Crystal & Space group & Case & Functional & Remark & Result & lab value \\
\hline
O9Si3Te & P6_3/m & - & DFT-HSE06 & - & calculated direct gap Eg^dir 5.54 eV; calculated E_gap with SO coupling 5.24 eV & - \\
As2Ca3CdS2Zn & R-3m & neutral S vacancy, S-rich & r2SCAN+rVV10 & - & E_form 5.38 eV & - \\
Bi2CZr2 & P6_3/mmc & - & DFT-r2SCAN & - & ΔHf -0.65 eV atom⁻¹ & - \\
Ti(NO3)4 & P21/c & (011) surface & r2SCAN+rVV10 & - & specific surface energy 0.11 J m⁻² & - \\
Ge3O8Ti & P2_1/c & - & DFT-HSE06 & - & calculated direct gap Eg^dir 3.61 eV; calculated E_gap with SO coupling 3.61 eV & - \\
Ag20Bi3F32Ru & I-4 & - & HSEsol & the magnetic order is undecided & magnetic moment 0.09 μB/atom & - \\
tristrontium silicate & P4/ncc & - & derived from the study of a defect (r2SCAN, against HSE06's band edges), and from the study of self-trapping (r2SCAN, with the carrier's self-interaction removed) & - & energy to replace an electron hole with H⁺ -1.01 eV & - \\
TaIr7 & P-6m2 & - & DFT-r2SCAN & - & V/N 14.5 A^3/atom & - \\
potassium tetrachlorostannate(II) & Cc & - & DFT-r2SCAN & - & ΔHf -1.79 eV atom⁻¹ & - \\
CuGeO3 & C2/m & - & r2SCAN+U+rVV10 & - & largest local moment 0.73 μB; Js 0.00 T; ferromagnetic stabilization energy relative to the lowest competing magnetic order -13 meV per magnetic atom & - \\
AgGa7Gd8O24 & P2_1/c & - & DFT-r2SCAN & - & bulk modulus K 183 GPa & - \\
SnSiO3 & P2/c & - & DFT-r2SCAN & - & crystal density 4.85 g/cm3; E_compound − E_competing phases 94 meV atom⁻¹; cohesive energy Ec 5.57 eV atom⁻¹ & - \\
(0 0 1) HfPdZr surface & P4/nmm & slab: large & DFT-r2SCAN & - & ΔE_H* (r2SCAN) -0.28 eV & - \\
cesium fluoride & P6_3/mmc & - & DFT-r2SCAN & - & crystal density 4.68 g/cm3; E_compound − E_competing phases -347 meV atom⁻¹; cohesive energy Ec 3.63 eV atom⁻¹ & CsF (Fm-3m): density 4.64 g/cm³ (single crystal), cohesive energy 711 kJ/mol (heats of formation) \\
BaO2Sr & R-3m & - & DFT-HSE06 & - & calculated direct gap Eg^dir 3.98 eV & - \\
HgGeSe & P21/m & (110) surface & r2SCAN+rVV10 & - & specific surface energy 0.36 J m⁻² & - \\